Calculated properties

According to DFT-r2SCAN, V_{In}⁰ in Pt4InP (P4/mmm, #123) (periodic cell with 24 atoms) has an average displacement of first-nearest-neighbor atoms away from the defect site of 0.001 Å and a largest atomic shift in the host crystal of 0.028 Å.
At the DFT-r2SCAN level, V_{C}⁰ (site 1 of 7) in Hf4Zr3C7 (R3m, #160) (periodic cell with 42 atoms) shows an average displacement of first-nearest-neighbor atoms away from the defect site of 0.111 Å and a largest atomic shift in the host crystal of 0.113 Å.
According to DFT-r2SCAN, Mn_{Ir}⁰ in BaMnIrAs2 (I-4m2, #119) (periodic cell with 25 atoms) (remark: not the ground state) has an average displacement of first-nearest-neighbor atoms away from the defect site of 0.031 Å and a largest atomic shift in the host crystal of 0.108 Å.
According to DFT-r2SCAN, V_{Au}⁰ in AuGaTe2 (I-42d, #122) (periodic cell with 32 atoms) has an average displacement of first-nearest-neighbor atoms away from the defect site of -0.189 Å and a largest atomic shift in the host crystal of 0.212 Å.
At the DFT-r2SCAN level, V_{La}⁰ in ordered LaAs0.5Sb0.5 (P6_3/mmc, #194) (periodic cell with 32 atoms) shows an average displacement of first-nearest-neighbor atoms away from the defect site of 0.252 Å and a largest atomic shift in the host crystal of 0.450 Å.
According to DFT-r2SCAN, Ti_{W}⁰ (next to 4 Ti and 4 W) in Ti3W5 (C2/m, #12) (periodic cell with 24 atoms) has an average displacement of first-nearest-neighbor atoms away from the defect site of 0.036 Å and a largest atomic shift in the host crystal of 0.058 Å.
At the DFT-r2SCAN level, a neutral O vacancy (4-fold site) in V6WO12 (R-3) (38-atom cell) shows an average displacement of first-nearest-neighbor atoms away from the defect site of -0.034 Å and a largest atomic shift in the host crystal of 0.248 Å.
At the DFT-r2SCAN level, V_{Zn}⁰ (site 1 of 3) in MgCd2Zn3Se6 (P3m1, #156) (periodic cell with 36 atoms) shows an average displacement of first-nearest-neighbor atoms away from the defect site of -0.011 Å and a largest atomic shift in the host crystal of 0.107 Å.
According to DFT-r2SCAN, V_{Ni}⁰ (site 3 of 3) in PdNi3Se6 (R3, #146) (periodic cell with 30 atoms) has an average displacement of first-nearest-neighbor atoms away from the defect site of -0.001 Å and a largest atomic shift in the host crystal of 0.177 Å.
At the DFT-r2SCAN level, V_{Cu}⁰ in BaCuAs (P6_3/mmc, #194) (periodic cell with 24 atoms) shows an average displacement of first-nearest-neighbor atoms away from the defect site of 0.080 Å and a largest atomic shift in the host crystal of 0.080 Å.
At the DFT-r2SCAN level, V_{Ti}⁰ in ordered Zr0.5Ti0.5Fe (P4/mmm, #123) (periodic cell with 32 atoms) (remark: doubtful: the result may have an error that comes from the set-up or the analysis) shows an average displacement of first-nearest-neighbor atoms away from the defect site of 0.071 Å.
According to DFT-HSE06, V_{Te}⁰ (next to 3 Cd and 1 Mg) in ordered Mg0.25Cd0.5Hg0.25Te (Pm, #6) (periodic cell with 32 atoms) has an average displacement of first-nearest-neighbor atoms away from the defect site of -0.249 Å and a largest atomic shift in the host crystal of 1.345 Å.